DFT results

gaseous GeCl3(OSiMe3)⁺, doublet, cation of: trichloro(trimethylsiloxy)germane
functional: ωB97X-D3(BJ)
Hirshfeld spin population on the trimethylsiloxo ligand: 1

gaseous AlCl2(OSiMe3)⁺, doublet, cation of: dichloro(trimethylsiloxo)aluminium
functional: ωB97X-D3(BJ)
Hirshfeld spin population on the trimethylsiloxo ligand: 0.99

gaseous BCl2(OSiMe3)⁻, doublet, anion of: dichloro(trimethylsiloxy)borane
functional: ωB97X-D3(BJ)
remark: the ion is at best metastable
Hirshfeld spin population on the trimethylsiloxo ligand: 0.10